Calculated properties

In3Al2F9 (space group P63/m) / G0W0@r2SCAN / calculated band gap by G0W0 7.04 eV
BiVMoO7 (space group P21) / G0W0@r2SCAN / calculated band gap by G0W0 2.72 eV
CsSi3BP4 (space group #1) / G0W0@r2SCAN / calculated band gap by G0W0 2.44 eV
TlNaF4 (space group #186) / G0W0@r2SCAN / calculated band gap by G0W0 5.65 eV
ZnK4As2 (space group #166) / G0W0@r2SCAN / calculated band gap by G0W0 1.96 eV
HgCdZnS3HCl (space group #11) / G0W0@r2SCAN / calculated band gap by G0W0 2.87 eV
AlLuS3 (space group #164) / G0W0@r2SCAN / calculated band gap by G0W0 2.88 eV
Mg2BiLi3O6 (space group #70) / G0W0@r2SCAN / calculated band gap by G0W0 4.76 eV
Li2Cs3GeAs3 (space group #12) / G0W0@r2SCAN / calculated band gap by G0W0 1.84 eV
In2ZnTe4 (space group #82) / G0W0@r2SCAN / calculated band gap by G0W0 1.93 eV; vs measured: band gap = 1.4 eV (indirect, photoconductivity)
TlAl3B4O12 (space group #155) / G0W0@r2SCAN / calculated band gap by G0W0 4.29 eV
LiAlC2O6 (space group #148) / G0W0@r2SCAN / calculated band gap by G0W0 8.70 eV